DFT results

Compound & Space group & System & Functional & Remark & Result \\
\hline
cubic AgCs2F6Lu(110) surface & Fm-3m, No. 225 & film thickness 12.9 Å & DFT (r2SCAN) & - & CBM depth below vacuum 2.99 eV \\
rhombohedral ordered Sn0.25Ge0.75 & R3m, No. 160 & - & DFT (PBEsol) & - & near-Fermi-level density of states (DOS, window half-width ≈ 0.2 eV) 0.066 states/eV per atom \\
ordered WS1.5Te0.5 & - & sheet & hybrid DFT (HSE06) & doubtful & VBM depth below vacuum 6.23 eV \\
tetragonal B2Mn3(101) surface & P4/mbm, No. 127 & film thickness 5.1 Å & hybrid DFT (HSE06) & - & computed band-gap energy 0.00 eV \\
rhombohedral C5HfNbTi3 & R3m, No. 160 & - & MS1 & - & near-Fermi-level density of states (DOS, window half-width ≈ 0.4 eV) 0.204 states/eV per atom \\
cubic InMn4Nb & F-43m, No. 216 & - & WC & - & near-Fermi-level density of states (DOS, window half-width ≈ 0.4 eV) 1.399 states/eV per atom; spin polarisation near the Fermi level -4.55 %; largest local magnetic moment (spin contribution) 2.162 μB \\
triclinic Co5Cr & P1, No. 1 & - & DFT (r2SCAN) & doubtful & atomic volume 10.9 Å3/atom \\
tetragonal Ga9Hf2Mg & P4/mmm, No. 123 & neutral vacancy on the Hf sublattice, 24-site supercell & DFT (PBEsol) & - & near-Fermi-level density of states (DOS, window half-width ≈ 0.4 eV) 0.403 states/eV per atom \\
orthorhombic AlCa3Ir6Nb3Zn2 & F222, No. 22 & - & r2SCAN-L & - & computed band-gap energy 0.00 eV \\
orthorhombic CoNi4RuTa2 & Cmmm, No. 65 & - & DFT (r2SCAN) & - & enthalpy of formation -0.28 eV atom⁻¹ \\
LaAgO & P4/nmm & Au substituting for Ag, 1 in 8 & PBEsol+U & - & computed energy gap between occupied and unoccupied states 0.000 eV \\
orthorhombic MoSSe & Pmma, No. 51 & sheet, thickness 1 layer & DFT-LDA & - & VBM depth below vacuum 5.97 eV \\